When a single Mn adatom at a triangular-microfacet step edge (B step) on the (0001) face of Hf is calculated with r²SCAN+rVV10 (remark: this method missed its lab check on barriers; functionals disagree on its spin; the slab's magnetism may be an artefact), the hopping activation energy along the base of the step is 0.263 eV, the activation energy for hopping down over the step edge, starting at the upper edge is 1.003 eV and the exchange barrier for interlayer transport down the step, measured from the upper-edge site is 0.634 eV.

We ran RPBE on an isolated Ti adatom at the A step of stepped Zr(0001) (square microfacet) (remark: the same calculation in r2SCAN+rVV10 missed its lab check on barriers; the program warned about an electronic state; functionals disagree on its spin; the slab's magnetism may be an artefact) and found that its hopping activation energy along the base of the step is 0.385 eV.

When an Au monomer at a close-packed step on V(110) is calculated with r²SCAN+rVV10 (remark: this method missed its lab check on barriers), the hopping activation energy along the base of the step is 0.292 eV, the activation energy for hopping down over the step edge, starting at the upper edge is 0.846 eV and the exchange barrier for interlayer transport down the step, measured from the upper-edge site is 0.271 eV.

We ran RPBE on a single Sb adatom at a B step (with a triangular microfacet) of Pt(111) (remark: the same calculation in r2SCAN+rVV10 missed its lab check on barriers; the program warned about an electronic state) and found that its hopping activation energy along the base of the step is 0.483 eV, its activation energy for hopping down over the step edge, starting at the upper edge is 0.589 eV, its Ehrlich-Schwoebel (ES) barrier, hopping mechanism, as descent saddle minus terrace saddle is 0.347 eV, its exchange barrier for interlayer transport down the step, measured from the upper-edge site is 0.607 eV and its Ehrlich–Schwoebel barrier for exchange (step-descent saddle energy minus terrace saddle energy) is 0.365 eV.

We ran r²SCAN+rVV10 on a single Hf adatom at a close-packed step of Au(100) (remark: this method missed its lab check on barriers; the adatom is metastable, as it's lower once it enters or rearranges the surface) and found that its hopping activation energy along the base of the step is 0.306 eV.